{"compound": "Sr2Pd3GaSi4", "space_group": "P-4m2", "method": "DFT-r2SCAN", "remark": "metallic, and in good metals electrons carry most of the heat", "bulk over shear modulus": 2.29, "longitudinal sound speed [km/s]": 5.07, "transverse sound speed [km/s]": 2.66, "mean sound speed [km/s]": 2.98, "Debye temperature [K]": 334, "minimum lattice thermal conductivity [W/(m K)]": 0.82}